Calculated properties

DFT (PBE) predicts that a Pd_Ru× center in RuPdSi4 [No. 166] (24-atom host supercell) has a near-Fermi-level density of states (DOS, window half-width ≈ 0.4 eV) of 0.265 states/eV per atom.
DFT (r2SCAN) predicts that a neutral C vacancy (site 3 of 4) in Zr2Ta5C7 [P-1] (28-atom cell) has a near-Fermi-level density of states (DOS, window half-width ≈ 0.4 eV) of 0.278 states/eV per atom.